DFT results

When Cl2I4ThTl2 [C2/m] is calculated with r2SCAN+rVV10, the Tl 6s orbital occupancy per atom is 2.0, the DOS-weighted average of E − E_VBM over occupied Tl 6s states is -3.89 eV, the Tl 6p orbital occupancy per atom is 0.8, the Th 6d orbital occupancy per atom is 2.2, the Th 5f orbital occupancy per atom is 0.7 and the DOS-weighted average of E − E_VBM over occupied Th 5f states is -1.19 eV. We ran DFT (r2SCAN) on Ca2Pt3Sn5 [Cmc21] and found that its formation energy per atom is -0.8 eV/atom. We ran DFT (r2SCAN) on Ge4Pd4Yb3 [Immm] and found that its Bader partial charge averaged over Yb sites is 1.47 e, its Bader partial charge averaged over Pd sites is -0.64 e and its Bader partial charge averaged over Ge sites is -0.46 e. We ran r2SCAN+rVV10 on Fr2I6Ta [I4/mmm] and found that its Weiss constant θ is -27 K. When Ga2Rh2Sr [P4/nmm] is calculated with DFT (r2SCAN), the L* value is 81, the a* is 1, the CIELAB yellow-blue coordinate b* is 3 and the C* value in CIELAB color space is 3. When AsHf4InN2 [P-6m2] is calculated with DFT (r2SCAN), the formation energy per atom is -1.3 eV/atom. When BaCu2Ge2La [P-3m1] is calculated with DFT (r2SCAN) (remark: metallic, and in good metals electrons carry most of the heat), the κel at room temperature from the Wiedemann–Franz relation is 21 W/mK, the bulk/shear modulus ratio is 1.90, the P-wave velocity VP is 4.15 km/s, the transverse wave speed cT is 2.31 km/s, the average acoustic velocity is 2.57 km/s, the Debye temperature θD is 265 K and the κph,min is 0.59 W/mK. We ran DFT (r2SCAN) on FeNi5Pt6 [Immm] and found that its shortest Ni–Pt bond length is 2.61 angstrom and its shortest Fe–Pt bond length is 2.62 angstrom. When F6K2Y [P-62m] is calculated with hybrid DFT (HSE06), the theoretical band gap in one spin channel is 10.04 eV. When AsF4Na [P21/c] is calculated with r2SCAN+rVV10, the Bader partial charge averaged over Na sites is 0.91 e, the Bader partial charge averaged over As sites is 2.08 e and the Bader partial charge averaged over F sites is -0.75 e. When Au2Ga2HfZr [P-6m2] is calculated with DFT (r2SCAN), the L* value is 79, the a* is -1, the CIELAB yellow-blue coordinate b* is 1 and the C* value in CIELAB color space is 2. We ran r2SCAN+rVV10 on AuGe3Te4 [Amm2] and found that its real part of the dielectric constant at a wavelength of 633 nm is -18 and its imaginary relative permittivity (2nk) at 633 nm is 36.